ωB97X-D3(BJ) gives gaseous SiH3(OEt) (name: ethoxysilane) a maximum H–Si–O valence angle of 111 °. ωB97X-D3(BJ) gives gaseous SiH3(OH)⁺ (doublet, cation of: silanol) a maximum H–Si–O valence angle of 117 °. ωB97X-D3(BJ) predicts that gaseous SiH3(hfac) (name: (hexafluoroacetylacetonato)silane) has a maximum H–Si–O valence angle of 178 ° and an angle subtended at Si by two O atoms of 75 °.